Simulation summary

When AlCl3 on alpha-cristobalite SiO2(101) bearing 4.9 surface Cl per nm² (adsorbed as the whole molecule, 0.61 per square nanometre) is calculated with RPBE-D3//r²SCAN+rVV10 (remark: not checked against measurements), the adsorption energy per half Al2Cl6 molecule consumed, free Al2Cl6 as reference is 0.13 eV.
When BH3 on freestanding 1L-MoS2 (adsorbed as the whole molecule, 0.72 per square nanometre) is calculated with r²SCAN+rVV10 (remark: not checked against measurements), the adsorption energy per half B2H6 molecule consumed, free B2H6 as reference is 0.28 eV.
When AlMe2Cl adsorbed on bare α-Al2O3(0001) (coverage 0.73 per nm², intact) is calculated with rev-vdW-DF2//r²SCAN+rVV10 (remark: not checked against measurements), the adsorption energy with respect to 1/2 (AlMe2Cl)2(g) is -3.38 eV.
When the reaction GaCH3(g) → GaCH3* (adsorption of a growth species) on 2×1-reconstructed clean Si(001) (surface cell area 2.36 nm²) is calculated with rev-vdW-DF2//r²SCAN+rVV10 (remark: not checked against measurements), the reaction energy for adsorption (negative if exothermic) is -2.14 eV.
We ran RPBE//r²SCAN+rVV10 on the reaction InCH3(g) → InCH3* (adsorption of a growth species) on H-covered GaN(0001)-(2×2) surface with N adatoms (surface cell area 1.05 nm²) (remark: not checked against measurements; a bond of the slab itself opens) and found that its reaction energy for adsorption (negative if exothermic) is -1.08 eV.
We ran r²SCAN+rVV10 on AlMe2Cl adsorbed on Cu(100), with half a layer of Cl in fourfold hollows (c(2×2)) (adsorbed as the whole molecule, 0.99 per square nanometre) (remark: not checked against measurements) and found that its adsorption energy with respect to 1/2 (AlMe2Cl)2(g) is 0.15 eV.
We ran RPBE-D3(0) on r²SCAN+rVV10 geometries on a single HF molecule on freestanding graphene with a pore formed by removing one six-carbon ring and substituting O for the 6 edge atoms (remark: r2SCAN+rVV10 missed its lab check on the few such cases measured) and found that its physisorption energy (negative if bound) is -0.252 eV.
We ran ωB97M-V//r²SCAN+rVV10 on AlMe2Cl adsorbed on AlN(10-10), with one F on each top Al and one H on each top N (adsorbed as the whole molecule, 1.08 per square nanometre) (remark: not checked against measurements) and found that its adsorption energy with respect to 1/2 (AlMe2Cl)2(g) is -0.50 eV.